Computed values

Formula & Symmetry & Case & Functional & Remark & Result \\
\hline
the reaction HCOOH* + Cl* → HCOO* + HCl* on Rh(211) & - & - & harmonic transition-state theory on rev-vdW-DF2 & this method missed its lab check on barriers; freeing the products takes more than this barrier; a reactant or product has no intact minimum & log₁₀(k$_{1}$/s⁻¹), forward step, per site with θ = 1 for each adsorbed reactant, T = 200 °C 4.1; log₁₀(k$_{1}$/s⁻¹), forward step, per site with θ = 1 for each adsorbed reactant, T = 300 °C 5.6; log₁₀(k$_{1}$/s⁻¹), forward step, per site with θ = 1 for each adsorbed reactant, T = 400 °C 6.7 \\
α-cristobalite SiO$_{2}$(101) with 4.9 Q³ silanols/nm² & - & Si atom (in C2H8NSi; bonded to 2 H and N, and to O of the surface) of the adsorbed product of the step O-SiH2(NEt2)* → O-SiH2(NHEt)* + CH2=CH2 (earlier: SiH2(NEt2)2 binds at O-H and loses NEt2 as HNEt2), at a coverage of 0.61/nm² & r2SCAN ΔSCF on r2SCAN+rVV10 geometries & not checked against measurements; the product may have lower forms & core-level Si 2p3/2 binding-energy shift (relative to Si bonded to 2 H and 2 N in gaseous SiH2(NEt2)2) 1.37 eV; initial-state part of the Si 2p3/2 shift (relative to Si bonded to 2 H and 2 N in gaseous SiH2(NEt2)2) 1.58 eV; final-state (screening) part of the Si 2p3/2 shift (relative to Si bonded to 2 H and 2 N in gaseous SiH2(NEt2)2) -0.21 eV \\
hydroxylated monoclinic HfO$_{2}$($\bar{1}$11) surface with terminal and bridging OH densities of 2.3 and 2.3 nm⁻², respectively & - & reaction O-H* + SiMe3(NC4H8) → O-SiMe3* + pyrrolidine (first ligand exchange), slab model with a 1.31 nm² lateral cell & rev-vdW-DF2//r2SCAN+rVV10 & not checked against measurements & E$_{ads}$ of the unreacted molecule (negative = bound) -1.07 eV; reaction energy from separated reactants to separated products -0.85 eV; E$_{rxn}$ with the gaseous product still adsorbed, relative to the separated reactants -1.29 eV; product desorption energy 0.43 eV \\
low-density a-InGaZnO$_{4}$ (ρ = 4.75 g/cm³) & - & O atom (neighbours Ga at 1.83 Å (which has 4 O), Zn at 2.00 Å (4 O), In at 2.08 Å (5 O)), defect-free quenched configuration #1 & LAK ΔSCF on r2SCAN geometries & not checked against measurements; a learned potential made the glass & O 1s XPS binding energy shift vs. the mean over O atoms in the defect-free film -0.37 eV \\
an interstitial O2 molecule in amorphous In-Ga oxide (In:Ga = 1:1) & - & at a site beside a void where it rests at charge 0 as a triplet O2 molecule, with O bonded to no metal, and O bonded to no metal, Fermi level at the conduction band minimum, against O2 gas & r2SCAN & a learned potential made the glass; not checked against measurements, and a related check on crystals missed; without dispersion; one site in one model & formation energy at charge 0 0.36 eV; formation energy at charge -1 0.25 eV \\
MFM capacitor at 0 V (ferroelectric: Pca21 ZrO$_{2}$ (111), both electrodes: W (111)) & - & 6 cation planes thick, bcc W strained to fit the film, abrupt single-domain model, polarization counted from cubic fluorite, at the interface that the polarization points away from & r2SCAN+rVV10 & not checked against measurements; the electrode is strained by up to 7.2% & height of the first electrode layer above the film's outermost cations 2.61 Å; intralayer buckling of the electrode's 1st layer 0.20 Å; area-normalized Bader charge of the adjacent half-electrode 2.42 e/nm²; ⟨q$_{Bader}$⟩ of the film's outermost O atoms -1.30 e; Δz$_{max}$ of the film's O beyond its outermost cations 1.33 Å \\
gaseous Y(OMe) & - & name: methoxoyttrium & ωB97X-D3(BJ) & - & Y–O separation 1.944 Å \\
one Fe atom on unsupported monolayer h-BN with a four-atom pore (one N and its three neighbours missing) & - & - & RPBE on r2SCAN+rVV10 geometries & the same calculation in r2SCAN+rVV10 missed its lab check & E$_{sheet}$ + E$_{free}$ atom − E$_{sheet}$+atom at the most stable site 5.91 eV; transition-state energy relative to the isolated atom, for passage through the sheet -5.84 eV; energy of the lowest-energy site referenced to the adatom on the pristine sheet -6.06 eV; E$_{TS}$ for penetration vs. adatom on the pristine sheet -5.99 eV \\
silicon (100) surface in the 2×1 reconstruction with one hydrogen atom bonded to each dimer atom & - & Hf atom (in Cl3Hf; bonded to 3 Cl, and to Si of the surface) of the adsorbed product of the step Si-H* + HfCl4 → Si-HfCl3* + HCl, at a coverage of 0.85/nm² & r2SCAN on r2SCAN+rVV10 geometries & the product may have lower forms & atoms-in-molecules (AIM) charge on Hf in the ground state 2.09 e \\
reaction ZrI4* + SiCl3* → ZrI3* + SiCl3I* on Si-terminated ZrSi2(021) (axes c < a < b) & - & - & r2SCAN+rVV10//rev-vdW-DF2 & this method puts whole depositions too far uphill & reaction energy relative to isolated adsorbed species, without coadsorbate interactions 1.08 eV \\
amorphous mixed oxide of indium, gallium and zinc in the atomic proportions 1:1:4 & - & O atom (bonded to 1 In and 3 Zn at 1.96 to 2.19 Å), defect-free quenched configuration #3 & HSE06 on r2SCAN geometries & such values missed their lab check; a learned potential made the glass & NQCC C_Q for ¹⁷O -3.03 MHz \\
zinc blende Ga0.75Sc0.25N with B on 12.5% of the cation sites & - & stress-free, one quasi-random Ga30Sc12B6N48 cell & HSE06 on r2SCAN+rVV10 geometries & not checked against measurements & valence-band maximum relative to that of the wurtzite phase, aligned at the anions -0.04 eV; conduction band minimum relative to that of the wurtzite phase, anion-aligned -0.24 eV \\
As-doped stepped Ru(10$\bar{1}$5) (one dopant atom on the Ru site 0.8 Å below the surface) & - & - & BEEF-vdW on rescaled rev-vdW-DF2 geometries & the same calculation in rev-vdW-DF2 missed its lab check on pure metals & ΔE for host + AsH$_{3}$(g) → host with As in place of one Ru + 3/2 H$_{2}$(g) + Ru(s) -1.79 eV; segregation energy relative to the equivalent site 3.9 Å below the surface (negative if this site is favored) -1.83 eV \\
C & #227 & $\mathrm{Al_{C}}$–$\mathrm{O_{C}}$ pair, lowest formation energy configuration for each q & DD-r2SCAN & - & lowest principal elastic dipole moment at charge 0 (positive sign: defect expands the lattice) 20.4 eV; intermediate principal elastic dipole component, charge 0 (sign convention: positive = expansive) 29.8 eV; largest principal value of the elastic dipole tensor in charge state 0 (positive for lattice expansion) 52.3 eV \\
C$_{4}$H$_{8}$NO$_{4}$⁺ = C$_{4}$H$_{7}$NO$_{4}$ + H⁺ in aqueous solution & - & ligand, in any protonation state: iminodiacetate & ωB97M-V/SMD//B3LYP-D4 with no outer waters and a literature proton hydration energy & this method missed its lab check; the method's mean absolute error on like measurements is 3.0 log units & pKa (25 °C) -0.2; standard molar Gibbs energy of reaction at 25 °C -1.3 kJ mol⁻¹ \\
(001)-oriented polar orthorhombic HfO$_{2}$ (space group Pca2_1) between short-circuited boron-terminated ZrB$_{2}$(0001) electrodes & - & thickness 8 cation planes, AlB$_{2}$-structured ZrB$_{2}$ strained in plane to the ferroelectric, atomically sharp interfaces, monodomain, polarization with respect to the cubic fluorite phase & PBEsol on r2SCAN+rVV10 geometries & the same calculation in r2SCAN+rVV10 missed its lab check; includes any change in the interface's bonding & change in electron Schottky barrier height on polarization reversal (P away from minus toward the electrode) -0.68 eV \\
a-Si$_{3}$N$_{4}$ surface bearing 4.3 NH$_{2}$ groups and 4.3 NH groups per nm² & - & tricarbonyl(2,3-dimethylbutadiene)ruthenium adsorbed on a full inhibitor layer of acetic acid (bound by AcOH + NH2* → C2H3O2* + NH3; 4.3 per nm²), at a gas pressure of 10 Pa, in a 1.16 nm² simulation cell & transition-state theory on ωB97M-V//r2SCAN+rVV10 & not checked against measurements; one patch of a glass that a learned potential made; the slab has a lower form; with estimated vibrations & log10 θ$_{eq}$ of the intact molecule at 250 °C, neglecting reactions -7.7 \\
β-Ga$_{2}$O$_{3}$ & - & point defect $\mathrm{N_{i}}$, charge +2, spin 1/2, about C1 symmetry, nucleus: O with 1 N at 1.35 Å and 2 Ga at 2.00 to 2.21 Å, 1.35 Å from the atom with the most spin & r2SCAN on HSE06 geometries & in a test radical the isotropic part was over 25% off the all-electron value & ¹⁷O A$_{iso}$ -28.7 MHz; electron–nuclear dipolar coupling constant T for ¹⁷O (A∥ = A$_{iso}$ + 2T) -26.1 MHz \\
gas-phase electron-impact dissociative ionization SiF$_{2}$ClBr + e⁻ → F⁺ + SiFClBr + 2e⁻ & - & - & PBE0-D3(BJ)//ωB97X-D3(BJ) & not checked against measurements & thermochemical reaction threshold ΔE(0 K) 23.84 eV \\
vacancy-compensated Fe-doped Pca2₁ ZrO$_{2}$, Fe on 12.5% of cation sites and vacancies on 3.12% of O sites & - & fully relaxed, one Zr$_{28}$Fe$_{4}$O$_{62}$ SQS, uniform shift-across (SA) switching path through Pbcm, O passing through the cation planes & PBEsol & the same calculation in r2SCAN+rVV10 missed its lab check; includes an atom's hop to another site; an electronic state is unsure; real films switch at far lower fields & forward intrinsic coercive field (maximum-slope estimate from the switching path) 13.7 MV/cm; ideal coercive field from the steepest point of the switching energy profile, backward 11.6 MV/cm \\
Hf-for-Te substitution in a freestanding 2H-phase MoTe$_{2}$ monolayer & - & - & rev-vdW-DF2 & such values missed their lab check & (+/0) thermodynamic transition level above the valence band edge -0.05 eV; (+/0) thermodynamic transition level below the conduction band edge 1.16 eV; position of the +1/0 defect transition level relative to E$_{vac}$ -5.13 eV \\
4H-SiC(0001) slab with one H atom bonded to each top-layer Si atom & - & O atom (in OH; bonded to H, and to Si of the surface; donating an H bond to O) of reacted O2 (split into 2 × OH (with H from the slab, on Si)), at a coverage of 1.02/nm² & HSE06 ΔSCF on r2SCAN+rVV10 geometries & other products may be lower & BE(O 1s) relative to E$_{vac}$ of the surface prior to adsorption (single-line experimental calibration) 536.91 eV \\
the reaction Mo(NH3)(OH)* → Mo(H2O)(NH2)* on Mo/N-terminated β-Mo2N(001) & - & - & harmonic transition-state theory on r2SCAN+rVV10//rev-vdW-DF2 & the same calculation in rev-vdW-DF2 missed its lab check on barriers; only an estimate, as no saddle converged; further bonds break past the saddle & log10 k$_{f}$(200 °C) in s⁻¹ 2.9; log10 k$_{f}$(300 °C) in s⁻¹ 4.8; log10 k$_{f}$(400 °C) in s⁻¹ 6.1; base-10 logarithm of the reverse reaction rate constant in s⁻¹ at 300 °C 7.7 \\
gas-phase dissociative electron attachment e⁻ + SnCl4(NHMe2) → SnCl3(NHMe2) + Cl⁻ & - & - & B2GP-PLYP-D3(BJ)//ωB97X-D3(BJ) & not checked against measurements & thermochemical reaction threshold ΔE(0 K) -0.20 eV \\